Calculated properties

When the etch step H(g) → H (on its neighbour Si), with none of the surface's bonds parted (the first reaction of H• near the Si-Si back bond of (*Si)2SiH2; once the site has reacted with 1 H2) on mono-H-terminated Si(100)-(2×1) (one H bonded to each dimer atom) (1.18 nm² cell) is calculated with r2SCAN+rVV10, the zero-point vibrational energy correction to the reaction energy, separated reactants to product is 0.15 eV.
We ran r2SCAN+rVV10 on the reaction C(CH3)3* → H* + CH2C(CH3)2(g) (β-hydride elimination; the group's β H atom goes to a surface Ge atom that is two bonds from its site) at the two atoms of one dimer (Ge-C(CH3)3 and Ge-H) on otherwise clean Si(001)-(2×1) with a Ge top layer (2.36 nm² cell) (remark: a state with two lone dangling bonds may have a lower, spin-polarized form; its electronic state is in doubt) and found that its ΔZPE of reaction (to separated products) is -0.10 eV.
We ran r2SCAN+rVV10 on the reaction O-AlMe2* + OH → O-AlMe(CH2)* + H2O (hydrogen abstraction by a radical; following O-H* + AlMe3 → O-AlMe2* + CH4; the grafted Al is bonded to one O and one OH of the surface) on hydroxylated α-cristobalite SiO2(101) (single silanols, 4.9 OH/nm²) (1.63 nm² cell) and found that its zero-point energy correction to the reaction energy (separated reactants to separated products) is -0.01 eV.
When the etch step (*N)SiF3 + H(g) → *NH + SiF3(g) (H• breaking the last Si-N back bond, from the N side; once the site has reacted with 2 HF) on a-Si3N4 slab carrying 4.3 F and 4.3 NH per nm² of surface (at a site with one Si that starts bonded to F at 1.57, F at 1.58, F at 1.58 and N at 1.67 Å, whose 1.67 Å bond breaks, 1.16 nm² cell) is calculated with r2SCAN+rVV10 (remark: its edge-sharing tetrahedra may be unusually reactive; one patch of a glass that a learned potential made; one site of one small amorphous model; the surface is metastable, as it has a lower form), the zero-point energy correction to the reaction energy from separated reactants to separated products is 0.22 eV.
When the reaction O-ZnEt* + O → O-Zn(CH2CH2)* + OH (hydrogen abstraction by a radical; following O-H* + ZnEt2 → O-ZnEt* + C2H6; the grafted Zn is bonded to one O and one OH of the surface) on hydroxylated ZnO (wurtzite) (0001), 5.6 bridging OH/nm^2 (1.08 nm² cell) is calculated with r2SCAN+rVV10 (remark: charge probably enters the slab's conduction band, so it's sensitive to the k-mesh and method; the polar slab has an unscreened field), the zero-point energy correction to the reaction energy from the separated reactants to the separated products is -0.10 eV.
When the etch step *ReF + *F → ReF2(g) (the Re is an adatom, and takes F from the terrace) on Re(0001) with 1.0 F per nm² on its terrace (1.05 nm² cell) is calculated with r2SCAN+rVV10 (remark: the open-shell product is less sure), the ΔZPE of reaction with the products at infinite separation is -0.03 eV.
We ran r2SCAN+rVV10 on the etch step (*AsF)(*F)GaF2 → the surface without it + GaF3(g) (GaF3 leaving; once the site has reacted with 3 F2) on clean (110) surface of GaAs (1.35 nm² cell) and found that its ΔZPE of reaction with the products at infinite separation is -0.03 eV.
We ran r2SCAN+rVV10 on the etch step *RuO2 + *Cl → RuO2Cl(g) (the Ru is an adatom, and takes Cl from the terrace) on Ru(0001) whose terrace holds 6.0 Cl atoms per nm² (1.01 nm² cell) (remark: the open-shell product is less sure) and found that its ΔZPE of reaction with the products at infinite separation is -0.03 eV.
We ran r2SCAN+rVV10 on the ligand transfer Cl* + CH3COOH → CH3COO* + HCl, which hands CH3COO to a top Hf atom (originally bonded to 4 O and 3 Cl) on Cl-terminated (-111) surface of monoclinic HfO2 with 9.2 Cl atoms per nm² (1.31 nm² cell) (remark: a far lower form of the product probably exists; includes the strain of a crowded layer; the product has a lower form) and found that its zero-point energy correction to the reaction energy, from separated reactants to separated products is -0.13 eV.
When the reaction Si-OH + H2O → Si-OH + H2O of one molecule with one Si-OH bond in SiO2 glass with six Si atoms per OH group (represented by Si36O75H6) (at one 1.62 Å bond picked for a low transition state, with the attacked Si bonded to 4 O, and the leaving O to 1 H and 1 Si at an angle of 114° to the bond) is calculated with r2SCAN+rVV10 (remark: the glass is a bond-switching model; an exchange, so it measures only a rearrangement of the glass), the ZPVE correction to the reaction energy (free molecule and guest-free glass as reactants, by-product released to the gas phase) is -0.01 eV.
When the reaction Si-N + HF → Si-F + H-N of one molecule with one Si-N bond in silicon-rich hydrogenated amorphous silicon nitride (SiN:H) with 13% H (modelled as Si52N56H16) (at one 1.75 Å bond picked as typical, with the attacked Si bonded to 4 N, and the leaving N to 3 Si at angles of 118° and 127° to the bond) is calculated with r2SCAN+rVV10 (remark: the glass is a bond-switching model; the attacked bond doesn't fully break), the zero-point energy correction to the reaction energy (relative to the free gas and the empty glass) is 0.14 eV.
We ran r2SCAN+rVV10 on the reaction OH* + aniline → NHPh* + H2O (surface group's replacement) on bixbyite Y2O3(111) ALD starting surface with 3.1 bridging hydroxyls (OH) per nm² (1.94 nm² cell) (remark: the product isn't quite the equation's) and found that its zero-point energy correction to the reaction energy from the separated reactants to the separated products is -0.08 eV.
When the etch step *WOCl3 + *Cl → WOCl4(g) (the W is an adatom, and takes Cl from the terrace) on W(110) whose terrace holds 3.5 Cl atoms per nm² (1.13 nm² cell) is calculated with r2SCAN+rVV10 (remark: the initial surface has a lower form), the ΔZPE of reaction with the products at infinite separation is 0.00 eV.
We ran r2SCAN+rVV10 on the etch step HBr(g) → Br (on 1 Ga) + H (on 1 N) (HBr splitting its H-Br bond, starting over Ga and N) on bare GaN(10-10) slab (0.99 nm² cell) and found that its change in zero-point energy from the separated reactants to the product is 0.17 eV.
When the etch step (*Ge)2(*GeF)GeF → the surface without it + GeF2(g) (GeF2 leaving, with its neighbour's F; once the site has reacted with 1 F2) on bare Ge(100), with buckled dimers (p(2×2)) (1.28 nm² cell) is calculated with r2SCAN+rVV10 (remark: for the first to leave a perfect terrace), the ΔZPE of reaction with the products at infinite separation is -0.09 eV.
We ran r2SCAN+rVV10 on the etch step *MoF2 + *F → MoF3(g) (the Mo is an adatom, and takes F from the terrace) on Mo(110) whose terrace holds 0.9 F atoms per nm² (1.12 nm² cell) (remark: the open-shell product is less sure) and found that its ΔZPE of reaction with the products at infinite separation is -0.04 eV.
We ran r2SCAN+rVV10 on the reaction 2 P (top layer) → P2(g) + a dimer vacancy (desorption of a group V dimer) at the two atoms of one dimer (bare P and bare P) on clean β2(2×4)-reconstructed GaAs(001) (the dimer is a top one, 2.55 nm² cell) and found that its ΔZPE of reaction (to separated products) is -0.06 eV.